DFT results

Task: estimate the DFT-r2SCAN result for amorphous Co68Fe18B9Sc5 (remark: a learned potential made the glass).
Answer: specific heat capacity in the harmonic approximation at 100 K 0.240 J/(g K), specific heat capacity in the harmonic approximation at 150 K 0.327 J/(g K), specific heat capacity in the harmonic approximation at 200 K 0.375 J/(g K), specific heat capacity in the harmonic approximation at 250 K 0.402 J/(g K), specific heat capacity in the harmonic approximation at 300 K 0.420 J/(g K) and specific heat capacity in the harmonic approximation at 400 K 0.439 J/(g K)

Q: What does r²SCAN+rVV10 give for a-(Ga$_2$O$_3$)$_{0.74}$(Al$_2$O$_3$)$_{0.26}$ (remark: a learned potential made the glass)?
A: The specific heat capacity in the harmonic approximation at 500 K is 0.655 J/(g K) and the specific heat capacity in the harmonic approximation at 600 K is 0.682 J/(g K).

Q: What does r²SCAN+rVV10 give for a-Si$_{67}$N$_{17}$H$_{16}$ (mass density 2.361 g cm⁻³) (remark: a learned potential made the glass)?
A: The specific heat capacity in the harmonic approximation at 100 K is 0.271 J/(g K), the specific heat capacity in the harmonic approximation at 150 K is 0.440 J/(g K), the specific heat capacity in the harmonic approximation at 200 K is 0.578 J/(g K), the specific heat capacity in the harmonic approximation at 250 K is 0.685 J/(g K), the specific heat capacity in the harmonic approximation at 300 K is 0.766 J/(g K) and the specific heat capacity in the harmonic approximation at 400 K is 0.879 J/(g K).

Q: What does r²SCAN+rVV10 give for a-(SnO$_2$)$_{0.742}$(In$_2$O$_3$)$_{0.17}$(Ga$_2$O$_3$)$_{0.088}$ (remark: a learned potential made the glass)?
A: The specific heat capacity in the harmonic approximation at 100 K is 0.160 J/(g K), the specific heat capacity in the harmonic approximation at 150 K is 0.239 J/(g K), the specific heat capacity in the harmonic approximation at 200 K is 0.300 J/(g K), the specific heat capacity in the harmonic approximation at 250 K is 0.346 J/(g K), the specific heat capacity in the harmonic approximation at 300 K is 0.380 J/(g K) and the specific heat capacity in the harmonic approximation at 400 K is 0.423 J/(g K).